Calculated properties

- amorphous HfO2 with 6.7 OH per nm², reaction [C2H5S]* + HfCl4 → Cl* + [C2H5S]HfCl3 at a full inhibitor layer of ethanethiol (bound by EtSH + OH* → C2H5S* + H2O; 3.3 per nm²), less one molecule per cell,, 1.19 nm² cell: HSE06-D3(BJ)//r²SCAN+rVV10 (remark: not checked against measurements; one patch of a glass that a learned potential made) reaction energy from the separated reactants to the separated products 0.14 eV
- amorphous silicon oxycarbide with 9% C and no H (modelled as Si42C10O64), reaction Si-O + HCl → Si-Cl + H-O of one molecule with one Si-O bond, at one 1.65 Å bond picked for a low transition state, with the attacked Si bonded to 3 O and 1 C, and the leaving O to 2 Si at an angle of 92° to the bond, at the transition state: r²SCAN+rVV10 (remark: the glass is a bond-switching model; the highest of 2 saddles) imaginary frequency (rest of the glass fixed) 640 cm⁻¹, r(Si_attacked–O_leaving) 1.74 angstrom, Si(attacked)–Cl(molecule) distance 2.58 angstrom, distance between the Cl of the molecule and the transferred H 1.60 angstrom, leaving O–transferred H separation 1.17 angstrom
- TS2 for Si–O bond cleavage in Si(OH)2F-OSi(OH)3 (SiO2 cluster model) by aqueous NH2O⁻, 3 further explicit waters, etchant at 1 mol/L, associative path; at this point: Si-O breaks: B3LYP-D4/C-PCM Si–O(leaving group) distance 2.330 angstrom, magnitude of the imaginary wavenumber 170 cm⁻¹
- K–Sb pair (neutral atoms, isolated), lab energies for K on stationary Sb, classical scattering off the repulsive wall of the lowest electronic state found: scalar-relativistic r²SCAN (remark: not checked against measurements) elastic stopping cross section at 132 eV 233 eV Å², elastic stopping cross section at 396 eV 410 eV Å², elastic stopping cross section at 1321 eV 692 eV Å², elastic stopping cross section at 3963 eV 1020 eV Å²
- gas-phase ion-pair formation e⁻ + AsCl2(SMe) → AsCl(SMe)⁺ + Cl⁻ + e⁻: B2GP-PLYP-D3(BJ)//ωB97X-D3(BJ) (remark: not checked against measurements) thermochemical threshold E_th(0 K) 7.18 eV
- polar orthorhombic zirconium dioxide, Na in an interstitial position: r²SCAN with HSE06 band edges (remark: the carriers may be the host's own; a lower state may be missing; a further charge may be stable) maximum stable charge state, q_max 1 e, lowest charge state that is stable 0.00 e
- addition MoOF4(g) + SiH4(g) → MoH(SiH3O)F4(g): ωB97X-D3(BJ) Si···H distance for the cleaved bond in the product 4.20 angstrom, BO_Mayer(Si–H) of the broken bond in the product 0.00, r(Mo–H) for the bond formed in the product 1.65 angstrom, MBO of the newly formed Mo–H bond in the product 0.93, r(Si–O) for the bond formed in the product 1.72 angstrom, MBO of the newly formed Si–O bond in the product 0.84
- amorphous In-Ga-Zn oxide (In:Ga:Zn = 3:1:2), O atom (bonded to 1 In and 3 Zn at 1.89 to 2.30 Å), defect-free, quenched sample 2: r2SCAN (remark: such values missed their lab check; a learned potential made the glass) nuclear quadrupole coupling constant C_Q of ¹⁷O 2.05 MHz, asymmetry parameter of the nuclear quadrupole interaction 0.12
- Si(001) with an overlayer of SiO2 (model 2), O atom (bonded to 2 Si at 1.61 to 1.66 Å with an angle of 148°; 3.4 Å from the defect's centre; 1.3 Å into the amorphous SiO2 from the interface) at a Si dangling bond (backed by three Si, a model of the Pb1 centre) (charge -1; 0.9 Å into the Si from the interface) in a stack: r²SCAN ΔSCF on HSE06 geometries (remark: atoms' shifts narrowly missed their lab check; one small model of the interface) core-level shift (CLS) of O 1s from its mean binding energy inside the pristine (defect-free) amorphous SiO2 -1.03 eV
- clean Si(001)-(2×1) with a top layer of Sb, reaction Ge (adatom) + Sb (top layer) → Ge (top layer) + Sb (adatom) (an adatom's exchange into the top layer), 2.36 nm² slab cell: RPBE//r²SCAN+rVV10 (remark: not checked against measurements) activation energy 0.74 eV, E_a,rev 0.54 eV
- amorphous SiBCN with 8 at.% H (Si28B24N54C8H10 model), reaction Si-C + NH3 → Si-NH2 + H-C of one molecule with one Si-C bond, representative scissile bond of 1.82 Å, attacked Si center bearing 3 N and 1 C, departing C bearing 2 B and 2 Si, angled 104°, 111° and 119° from that bond: rev-vdW-DF2 on r²SCAN+rVV10 geometries (remark: barely checked against measurements; the glass is a bond-switching model; other bonds change too; this glass's gap and easiest reactions may be those of defects; probably about 0.2 eV too low, to judge by coupled cluster on molecules) transition state energy E_TS (referenced to the free gas and pristine glass) 8.64 eV, transition-state energy above the molecule's lowest state beside the bond 0.63 eV
- rock-salt magnesia, F-for-O substitution, +1 charge state, excluding phonon scattering by free carriers: r²SCAN + T-matrix and Boltzmann transport (remark: this method missed its lab check on dopants that give free carriers; the defect's scattering is probably a little low) defect concentration giving Δκ_L/κ_L,0 = −10% at 300 K 1.2e+20 cm⁻³
- aqueous-phase acidic hydrolysis of the silicon–nitrogen bond by H3O⁺ in silicon nitride modeled as the Si(NHSiH3)2(NH2)-NHSiH3 cluster, with 3 extra explicit water molecules and 1 M etchant, via an associative route: ωB97M-V/C-PCM//B3LYP-D4 (remark: this method missed its lab check; in ωB97M-V/SMD it lies below a neighboring minimum, so is no barrier from that side) relative free energy of the second transition structure (H transfer) at 25 °C, with the sum of the isolated reactants set to zero 14.6 kJ mol⁻¹
- non-crystalline In-Zn oxide of metal composition In:Zn = 1:1, O atom (bonded to 2 In and 2 Zn; 3.02 Å from the defect) at an O vacancy holding one H (charge -1; as H on metal; the missing O was bonded to 3 In and 1 Zn; nearest metals In at 1.7 Å, In at 2.3 Å, In at 2.5 Å, In at 2.5 Å and Zn at 3.5 Å): r2SCAN (remark: not checked against measurements; a learned potential made the glass; it may ionize in a larger cell; metals trap two of the electrons, and in HSE06 such forms are almost never as stable as charge +1; without the cell's charged background, about 0.2 eV higher per unit of positive charge; with the core hole its sign may differ) initial-state O 1s core-level binding energy shift relative to the O average in the defect-free film 0.41 eV, O 1s binding energy shift in the initial-state approximation, relative to the same atom without the defect 0.35 eV
- alpha-germanium monotelluride, N in an interstitial position: DD-RSH-CAM (remark: a lower state may be missing; a further charge may be stable; this method missed its lab check) maximum stable charge state, q_max 0.00 e
- gaseous IrO2H, name: hydridodioxoiridium: ωB97M-V//ωB97X-D3(BJ) proportion of Ir 5d character in the vertically ionised molecular orbital 60 %, proportion of Ir 6s character in the vertically ionised molecular orbital 25 %, proportion of O 2p character in the vertically ionised molecular orbital 10 %, root-mean-square (RMS) radius of the orbital from which the electron is removed in vertical ionization 1.3 angstrom
- (2×1)-reconstructed Si(100) surface with each dimer atom capped by a single Cl, etch step Cl2(g) → Cl (on a further Si) + Cl (on a further Si), with the surface's Si-Si parted (the first reaction of Cl2 near the C-Si back bond of (*Si)2CCl2; once the site has reacted with 1 Cl2; C in place of the reacting Si atom), periodic slab with a lateral area of 1.18 nm²: r²SCAN+rVV10 (remark: includes the strain of a crowded layer) scissile Cl–Cl bond length in the transition-state geometry 2.09 angstrom
- restructured a-Al2O3 with OH groups after adsorption of 5.4 HF molecules per nm², removal of one surface atom as AlF3(g), lateral cell area of 1.11 nm²: RPBE//r²SCAN+rVV10 (remark: not checked against measurements; a rebuilt layer, which a real surface needn't reach; an upper bound; one patch of a glass that a learned potential made) removal energy at the easiest site found, with any ligands taken from the surface 2.40 eV
- amorphous Si3N4 slab with coverages of 4.3 NH2 nm⁻² and 4.3 NH nm⁻², holding the Mo(cht)(CO)2 fragment left when Mo(cht)(CO)3 loses CO, reaction Mo(cht)(CO)2* + H2 → MoH(CO)2(cht·H)*, lateral cell area: 1.16 nm²: optB88-vdW//r²SCAN+rVV10 (remark: not checked against measurements; its edge-sharing tetrahedra may be unusually reactive; one patch of a glass that a learned potential made; the slab has a lower form) energy change of reaction from isolated reactants to adsorbed products 0.46 eV
- the gas-phase reaction MoO2(iPr-amd)2 + NH3 → MoO2(NH2)(iPr-amd) + HiPr-amd, iPr-amd: N,N'-diisopropylacetamidinato: transition-state theory on r²SCAN-D4//PBE0-D3(BJ) (remark: not checked against measurements; the barrier from the reactants' complex may be much higher) log10 k_eff (s⁻¹) per molecule at 100 Pa co-reactant pressure and 200 °C -5.3, log10 k_eff (s⁻¹) per molecule at 100 Pa co-reactant pressure and 300 °C -4.1, log10 k_eff (s⁻¹) per molecule at 100 Pa co-reactant pressure and 400 °C -3.2
- graphite(0001) surface, one impact of a neutral 5 eV Ar atom, target at 0 K, bombarded at 60° to the normal, line of incidence 1.79 and 1.37 Å from two C atoms in the top surface plane: r²SCAN molecular dynamics (remark: not checked against measurements; one trajectory, not a mean) final polar angle of the scattered Ar atom relative to the surface normal 67 °, deflection angle of the reflected Ar from its incoming direction 53 °
- non-crystalline Ga-Zn oxide of metal composition Ga:Zn = 5:1, Ga atom (bonded to 4 O; to 5 O without the defect; 2.03 Å from the defect) at an O vacancy holding one H (charge +1; as H on metal; the missing O was bonded to 3 Ga; nearest metals Ga at 1.8 Å, Ga at 2.0 Å, Ga at 2.0 Å, Zn at 3.2 Å and Ga at 3.4 Å): r2SCAN (remark: such values missed their lab check; a learned potential made the glass; includes a lasting rearrangement of the glass) nuclear quadrupole coupling constant C_Q of ⁷¹Ga 18.9 MHz, asymmetry parameter of the nuclear quadrupole interaction 0.78
- gaseous ZrCp2(NEtMe)2: PBE0-D3(BJ) min. d(Zr-C) (central atom–ligand) 2.536 angstrom, longest center-to-ligand Zr-C distance 2.585 angstrom, d(Zr-N), centre to ligand 2.089 angstrom, partial charge on the central Zr from IAO population analysis 1.31 e, QTAIM charge on the central Zr 2.23 e
- a-InGaZnO (In:Ga:Zn = 4:1:1), In atom (bonded to 6 O at 2.05 to 2.27 Å), sample 2, generated by quenching, no defect introduced: HSE06 on r²SCAN geometries (remark: such values missed their lab check, which had only other elements; a learned potential made the glass) ¹¹⁵In NMR quadrupolar coupling parameter C_Q -141 MHz